{"formula": "intermetallic Cu₃Al₅", "sg": "Pmmm, No. 47", "xc": "r2SCAN", "D(E) averaged from about 0.2 eV below to about 0.2 eV above EF [states/eV per atom]": 0.325}
{"formula": "intermetallic ZrCoNi₂Al₄", "sg": "P4/mmm, No. 123", "case": "at the lattice parameters of TiCoNi₂Al₄", "xc": "MS-B86bl", "D(E) averaged from about 0.2 eV below to about 0.2 eV above EF [states/eV per atom]": 0.457}
{"formula": "intermetallic TiNi₅Cu₂", "sg": "I4/mmm, No. 139", "case": "+1.6% biaxial strain parallel to (001), zero out-of-plane strain", "xc": "HSE12", "D(E) averaged from about 0.2 eV below to about 0.2 eV above EF [states/eV per atom]": 0.199, "strain-induced change in total energy [meV per atom]": 6.596, "average of the two in-plane principal stresses (tension taken as positive) [GPa]": 5.687}
{"formula": "Na₂WBr₆ (sodium tungsten bromide)", "sg": "Fm3̄m, No. 225", "xc": "PBEsol", "D(E) averaged from about 0.2 eV below to about 0.2 eV above EF [states/eV per atom]": 0.907}
{"formula": "V₂TiSi₂C₅", "sg": "P3m1, No. 156", "case": "biaxially strained by -0.5% in the (0001) plane", "xc": "PBEsol", "remark": "doubtful: the average over energy may be far from the value at the Fermi level itself, and can even change the other way", "D(E) averaged from about 0.2 eV below to about 0.2 eV above EF [states/eV per atom]": 0.446}
{"formula": "intermetallic TaIr", "sg": "Pm3̄m, No. 221", "xc": "HSE06", "D(E) averaged from about 0.2 eV below to about 0.2 eV above EF [states/eV per atom]": 0.994, "mean Fermi speed [10⁵ m/s]": 5.921}
{"formula": "LaY₂RhPd₂Al₃", "sg": "Amm2, No. 38", "case": "ε_[001] = +3%, uniaxial", "xc": "PBEsol+SOC", "D(E) averaged from about 0.2 eV below to about 0.2 eV above EF [states/eV per atom]": 0.686}
{"formula": "intermetallic TiMo₃", "sg": "Fm3̄m, No. 225", "xc": "LDA (VWN)+SOC", "D(E) averaged from about 0.2 eV below to about 0.2 eV above EF [states/eV per atom]": 0.796, "mean Fermi speed [10⁵ m/s]": 5.678}
{"formula": "yttrium hexaboride", "sg": "Pm3̄m, No. 221", "case": "+2% biaxial strain parallel to (110), zero out-of-plane strain", "xc": "HSE06", "D(E) averaged from about 0.2 eV below to about 0.2 eV above EF [states/eV per atom]": 0.109}
{"formula": "intermetallic CoNb₆", "sg": "I4/mmm, No. 139", "xc": "WC", "D(E) averaged from about 0.2 eV below to about 0.2 eV above EF [states/eV per atom]": 1.068}
{"formula": "intermetallic Ba₃Mg₃In₂Ga", "sg": "P6̄2m, No. 189", "xc": "HSE06", "remark": "doubtful", "D(E) averaged from about 0.2 eV below to about 0.2 eV above EF [states/eV per atom]": 0.846}
{"formula": "Pd₆Si (palladium silicide)", "sg": "P4/mmm, No. 123", "case": "at 4 GPa", "xc": "HSE06", "D(E) averaged from about 0.2 eV below to about 0.2 eV above EF [states/eV per atom]": 0.310}
{"formula": "intermetallic HfZrAg₄", "sg": "Immm, No. 71", "case": "at the lattice parameters of HfZrZn₄", "xc": "r2SCAN", "D(E) averaged from about 0.2 eV below to about 0.2 eV above EF [states/eV per atom]": 0.598}
{"formula": "intermetallic ZrTiIr", "sg": "Imma, No. 74", "case": "biaxially strained by +1% in the (001) plane", "xc": "PBEsol", "D(E) averaged from about 0.2 eV below to about 0.2 eV above EF [states/eV per atom]": 0.798, "strain-induced change in total energy [meV per atom]": 2.575, "average of the two in-plane principal stresses (tension taken as positive) [GPa]": 2.521}
{"formula": "TaNi3", "sg": "Pmmn", "xc": "WC", "D(E) averaged from about 0.2 eV below to about 0.2 eV above EF [states/eV per atom]": 0.620}
{"formula": "Y2Pt3Pd3", "sg": "Pmmm", "case": "+3% biaxial strain in the (001) plane", "xc": "rMS-RPBEl", "D(E) averaged from about 0.2 eV below to about 0.2 eV above EF [states/eV per atom]": 0.747, "strain-induced change in total energy [meV per atom]": 16.55, "average of the two in-plane principal stresses (tension taken as positive) [GPa]": 4.696}